Simulation summary

1. B₆BeFe₅Mo₆ in P2₁/m: r2SCAN density ρ 8.31 g/cm³, decomposition energy ΔEd (compound minus competing phases) 57 meV/atom, cohesion energy 5.79 eV per atom, density of states at the Fermi level 0.49 per eV per atom
2. CrCuMgTe₃ in P3m1: r²SCAN+rVV10 density ρ 6.04 g/cm³, decomposition energy ΔEd (compound minus competing phases) 80 meV/atom, cohesion energy 3.36 eV per atom, density of states at the Fermi level 0.18 per eV per atom
3. Bi₆Ca₅Cl₆NiO₁₂ in Amm2: r²SCAN+rVV10 density ρ 5.91 g/cm³, decomposition energy ΔEd (compound minus competing phases) 34 meV/atom, cohesion energy 4.55 eV per atom
4. NSc₄ in R3̄m: r2SCAN density ρ 3.34 g/cm³, decomposition energy ΔEd (compound minus competing phases) 15 meV/atom, cohesion energy 5.05 eV per atom, density of states at the Fermi level 0.55 per eV per atom
5. Al₆N₃O in P3m1: r2SCAN density ρ 2.86 g/cm³, decomposition energy ΔEd (compound minus competing phases) 180 meV/atom, cohesion energy 5.23 eV per atom, density of states at the Fermi level 0.14 per eV per atom
6. BErNi₄ in P6/mmm: r2SCAN density ρ 9.57 g/cm³, decomposition energy ΔEd (compound minus competing phases) -22 meV/atom, density of states at the Fermi level 0.37 per eV per atom
7. GeRe₃ in R3̄c: r2SCAN density ρ 17.21 g/cm³, cohesion energy 6.33 eV per atom, density of states at the Fermi level 0.604 per eV per atom
8. I₂Te in I4₁/amd: r²SCAN+rVV10 density ρ 4.77 g/cm³, decomposition energy ΔEd (compound minus competing phases) 197 meV/atom, cohesion energy 1.72 eV per atom, density of states at the Fermi level 0.48 per eV per atom